Calculated properties

We ran RPBE//rev-vdW-DF2 on CH3C(CH2)CH3 on B/Mo(110) at an B precoverage of 23.2 atoms/nm² (1.12 nm² cell) (remark: the same calculation in rev-vdW-DF2 missed its lab check on clean surfaces) and found that its adsorption energy ΔE_ads (exothermic negative) is -0.40 eV and its shift in adsorption energy vs. the clean surface (positive if weaker) is -0.03 eV. When NH3 adsorbed on CH3-precovered Ru(0001) with 6.9 CH3 per nm² (1.02 nm² cell) is calculated with optB88-vdW//rev-vdW-DF2 (remark: the same calculation in rev-vdW-DF2 missed its lab check on clean surfaces), the adsorption energy ΔE_ads (exothermic negative) is -0.86 eV and the shift in adsorption energy vs. the clean surface (positive if weaker) is 0.31 eV. We ran rev-vdW-DF2//r2SCAN+rVV10 on acetic acid adsorbed on α-quartz SiO2(0001) with 9.7 F per nm² (coverage 0.70 per nm², intact) (remark: not checked against measurements) and found that its adsorbate binding energy E_b (more negative = stronger binding) is -0.33 eV. When AlEt3 adsorbed on aminated monoclinic HfO2(001), with 3.8 bridging NH2 and 3.8 bridging OH per nm² (coverage 0.95 per nm², intact) is calculated with RPBE-D3//r2SCAN+rVV10 (remark: not checked against measurements; counts from the monomer, though the vapour can be largely dimers; the surface is metastable, as it has a lower form), the adsorbate binding energy E_b (more negative = stronger binding) is -1.55 eV. When ZrCp(NMe2)3 adsorbed on fluorinated anatase TiO2(101), with 5.2 terminal F and 5.2 bridging F per nm² (coverage 0.86 per nm², intact) is calculated with r2SCAN+rVV10 (remark: not checked against measurements; the gap nearly closes, so it's sensitive to the cell and method), the adsorbate binding energy E_b (more negative = stronger binding) is -1.77 eV. When ZnEt2 adsorbed on amorphous Si3N4 with 4.3 F and 4.3 NH per nm² (coverage 0.86 per nm², intact) is calculated with r2SCAN+rVV10 (remark: not checked against measurements; one small patch, and a learned potential made the glass; the surface is metastable, as it has a lower form), the adsorbate binding energy E_b (more negative = stronger binding) is -0.74 eV. We ran rev-vdW-DF2 on cyclo[CH2CH2CH2CH2CHCH](ads) on Ir(100) (remark: this method missed its lab check) and found that its adsorption energy ΔE_ads (exothermic negative) is -1.78 eV and its formation energy referenced to gas-phase CH4 and H2 is 3.44 eV.